Calculated properties

| Crystal | Symmetry | System | Theory | Result |
|---|---|---|---|---|
| Sr3Mn2FeO9 | P-3m1 | at 300 K | r2SCAN+U | phonon frequency at which cumulative κ_lat reaches 50% of the total 90 cm⁻¹; phonon frequency at which cumulative κ_lat reaches 90% of the total 259 cm⁻¹ |
| KInP2S7 | C2 | In 3d core level, reference: indium, in space group 139 | r2SCAN | binding energy with respect to the top of the valence band 443.86 eV; BE shift -0.04 eV; ΔBE (initial-state contribution) -1.14 eV; final-state relaxation component of ΔBE 1.10 eV |
| monoclinic CrNbSe4S | P21/m | calculated at 600 K | r2SCAN+rVV10 | phonon frequency at which cumulative κ_lat reaches 50% of the total 52 cm⁻¹; phonon frequency at which cumulative κ_lat reaches 90% of the total 120 cm⁻¹ |
| rhombohedral RbLaO2 | R-3m | - | r2SCAN | electron Fröhlich parameter α_e 3.06; electron polaron binding energy E_p 175 meV; polaron effective mass m*_p (electron) 1.4 m₀; effective LO phonon energy ħω_LO 55 meV |